Computed values

VNb₂TaN₄ (#156) by N12 (remark: doubtful: it includes the strain energy of another functional's geometry) => formation energy from the elements -1.1 eV/atom
ZnAu₃Sc₂ (#164) by rev-vdW-DF2 (remark: doubtful: it includes the strain energy of another functional's geometry) => formation energy from the elements -0.7 eV/atom
In₂Au₄La (#139) by GGA-PBEsol => formation energy from the elements -0.5 eV/atom
AlNiTa₄ (#97) by rMS-RPBEl => formation energy from the elements -0.2 eV/atom
Ti2V3Ni (R-3m) by RPA@r2SCAN => formation energy from the elements -0.1 eV/atom
Cu₃NiLa₂ (#25) by GGA-PBEsol => formation energy from the elements -0.2 eV/atom
WTa₂CN₂ (#8) by revTPSS (remark: doubtful: it includes the strain energy of another functional's geometry) => formation energy from the elements -0.8 eV/atom
InKCl₃ (#146) by WC => formation energy from the elements -1.4 eV/atom
TiPtTe4 (P-3m1) by HSE06+D3(BJ) => formation energy from the elements -0.6 eV/atom
Hf2TaS3Te3 (P3m1) by HSE (remark: doubtful: it includes the strain energy of another functional's geometry) => formation energy from the elements -1.1 eV/atom
MoHgSr₂O₆ (#87) by WC (remark: doubtful: it includes the strain energy of another functional's geometry) => formation energy from the elements -2.1 eV/atom
Fe₃YLa₂Si₆ (#12) by PET-OMat-S (machine-learned potential) => formation energy from the elements -0.6 eV/atom
AuLaTe₂ (#58) by HSE => formation energy from the elements -1.2 eV/atom
GaAgCaSe₂S (#1) by PET-OMat-S (machine-learned potential) => formation energy from the elements -0.9 eV/atom
Pb₂BeMgAs₄ (#82) by PET-OMAD-S (machine-learned potential) => formation energy from the elements 0.0 eV/atom
Au₂PtBa₃P₃ (#155) by SCAN+rVV10 => formation energy from the elements -1.2 eV/atom